DFT results

At the revPBE+D3(BJ) level, an atomically thin sheet of In₂GaAlSe₆ (biaxial strain ε∥ = +6%) shows an electron effective mass of 0.36 electron masses. At the PBEsol level, BaSrZrPbO6 [F-43m] shows an electron effective mass of 0.37 electron masses. According to GFN1-xTB (tight binding), GeSi₅N₈ [Pm] ((001) in-plane biaxial strain of +3%) has an electron effective mass of 1.04 electron masses. According to r²SCAN, MgCdHfGeO₆ [R3] has an electron effective mass of 0.35 electron masses. According to PBE, SrMgF₄ [Cmc2₁] ((001) in-plane biaxial strain of -2%) has an electron effective mass of 0.54 electron masses. At the PBEsol level, InGaN₂ [Cm] shows an electron effective mass of 0.07 electron masses. At the PBE level, SnSi₃Ge₄ [P4̄m2] (-1.6% [001] uniaxial strain) (remark: doubtful: the gap is so narrow that the bands may be inverted) shows an electron effective mass of 0.29 electron masses. At the PBEsol level, TiSiC₂ [P3m1] shows an electron effective mass of 0.89 electron masses.